| compound | case | method | remark | combined formation (lowest) and long-range migration energy, E_f + Eb, in the +2 charge state [eV] |
|---|---|---|---|---|
| V_O defect in amorphous InGaZnO4 with a low density of 5.24 g/cm³ | mean over samples, Fermi level at the conduction band minimum, against ½O2 | HSE06 | a learned potential made the glass; not checked against measurements | 4.08 |